First-principles data

* the reaction MoF6* + H* → MoF5* + HF* on Mo/N-terminated β-Mo2N(001): harmonic transition-state theory on rev-vdW-DF2 (remark: this method missed its lab check on barriers; the saddle has no imaginary mode on a rigid slab; a lower path, on which other bonds change too, may exist; a lower minimum than the products' lies just after the saddle) log10(k_rev/s⁻¹) at 300 °C, per site at unit coverages -6.0
* the reaction CH2CHCH2* → CH2CHCH* + H* on Co/Si-terminated CoSi(100) precovered with 13.7 Si per nm², 1.17 nm² cell: harmonic transition-state theory on optB88-vdW//rev-vdW-DF2 (remark: the same calculation in rev-vdW-DF2 missed its lab check on clean surfaces' barriers; the surface itself rearranges; the barrier may be far too high, as the path may not begin at the reactant's lowest pose) log10(k_rev/s⁻¹) at 300 °C, per site at unit coverages -2.9